| formula | space group | system | method | remark | result |
|---|---|---|---|---|---|
| hexagonal W3Cr2N5 | P-6m2 | Nb incorporated on the W sublattice (NbW) (site 2 of 2), 1 of 12 replaced | BEEF-vdW | - | DOS near E_F (about ±0.4 eV) 0.734 states/eV per atom |
| tetragonal MgHf2Pd9 | P4/mmm | neutral vacancy on the Pd sublattice (VPd) (site 3 of 4), 24-site supercell, all Δμ = 0 relative to the elemental phases | PBEsol | - | formation energy 2.24 eV |
| (110) tetragonal ZrAg5 surface | P4/mmm | 4.1 Å thick | r²SCAN+SOC | - | calculated E_gap 0.00 eV |
| (010) orthorhombic Au2AgIn2 surface | Pmmn | 9.3 Å thick | HSE06 | doubtful | work function 4.25 eV |
| trigonal Sc3HfAl8 | P3m1 | neutral C at an interstitial site (C(i)), 36-site supercell, all Δμ = 0 relative to the elemental phases | r2SCAN | - | formation energy 1.49 eV |
| Mo7Ag | P4/mmm | neutral Ag-on-Mo antisite (site 3 of 3), 32-atom cell, Ag-rich | HSE06 | doubtful: it includes the strain energy of another functional's geometry | formation energy 2.15 eV |
| tetragonal MgPt2Ga | I4/mmm | - | mBEEF | - | DOS near E_F (about ±0.4 eV) 0.242 states/eV per atom |
| (11-20) hexagonal MoNiCu surface | P-6m2 | 8.2 Å thick | PBEsol | - | DOS near E_F (about ±0.2 eV) 1.109 states/eV per atom |
| cubic Pd2AgSn | Fm-3m | Ni incorporated on the Pd sublattice (NiPd), Ni doping level: 12.5% | r2SCAN | - | DOS near E_F (about ±0.4 eV) 0.405 states/eV per atom |
| rhombohedral K8Na3Tl13 | R-3m | Sr incorporated on the K sublattice (SrK) (12-fold site), 1 of 8 replaced | r²SCAN+SOC | - | substitution energy E_sub -0.36 eV |
| ZrSe2Cl2 | C2/m | sheet, 1 layer | rev-vdW-DF2 | - | formation energy per atom -1.37 eV per atom |
| (001) cubic MnTiF6 surface | Fm-3m | 4.0 Å thick | HISS | - | maximum local spin moment 4.409 μ_B |
| Ti2MoS6 | - | two-dimensional (2D) nanosheet | SCAN | doubtful: the average over energy may be far from the value at the Fermi level itself, and can even change the other way | DOS near E_F (about ±0.4 eV) 0.582 states/eV per atom |
| triclinic LuWO4Cl | P-1 | neutral Lu self-interstitial (Lu(i)), 28-site supercell, all Δμ = 0 relative to the elemental phases | PBEsol | - | formation energy -1.08 eV |
| (010) monoclinic InGa3N2As2 surface | Cm | 7.2 Å thick | HSE03 | - | conduction band minimum below the vacuum level 4.33 eV |
| tetragonal NaAlSi | P4/nmm | neutral antisite Al on the Na sublattice (AlNa), 24-atom supercell | SCAN | - | DOS near E_F (about ±0.4 eV) 0.182 states/eV per atom |